Calculated properties

1. Pt<sub>2</sub>S<sub>6</sub>SeTeTi<sub>2</sub> (Cm, no. 8): DFT-r2SCAN (remark: doubtful: it includes the strain energy of another functional's geometry) formation energy -0.90 eV/atom
2. tungsten diarsenide (WAs<sub>2</sub>) (P6<sub>3</sub>/mmc, no. 194): r2SCAN-L volume 19.6 Å³/atom